First-principles data

Within LDA on r2SCAN+rVV10 geometries, a free-standing ZrO2 slab (parent phase: tetragonal P42/nmc, orientation: (101), cation layers: 6) (indexed on a 3.6 × 3.6 × 5.2 Å cell, with 2 H2O taken up on each face, doped with 1 Si for Zr per 45 Å² cell, dopants in the outermost cation layer) (remark: the same calculation in r2SCAN+rVV10 missed its lab check) is found to have a silicon segregation energy ΔE_seg (zero at the film center, negative = more stable) of -0.941 eV per Si.
Within r2SCAN on r2SCAN+rVV10 geometries, an unsupported (111) nanosheet comprising 6 cationic layers of m-Hf0.5Zr0.5O2 (P21/c) (Hf and Zr in alternate planes, bare, doped with 1 Si for Hf per 49 Å² cell, dopants in the second cation layer) (remark: the same calculation in r2SCAN+rVV10 missed its lab check) is found to have a silicon segregation energy ΔE_seg (zero at the film center, negative = more stable) of -0.546 eV per Si.